We ran r2SCAN+SOC on a (010)-oriented surface of orthorhombic KTl2Br3 in Immm, #71 (9.8 Å thin film) (remark: doubtful: it includes the strain energy of another functional's geometry) and found that its surface energy is 0.12 J/m².
When a (100)-oriented surface of tetragonal HfTaSi in P4/nmm, #129 (9.5 Å thin film) is calculated with r²SCAN, the surface energy is 2.61 J/m².
When a (110)-oriented surface of tetragonal NbNi4Al5 in P4/mmm, #123 (8.1 Å thin film) is calculated with HSE (remark: doubtful: it includes the strain energy of another functional's geometry), the surface energy is 1.86 J/m².
When a (010)-oriented surface of monoclinic Ca3PdCu in P21/m, #11 (4.2 Å thin film) is calculated with r²SCAN, the surface energy is 0.65 J/m².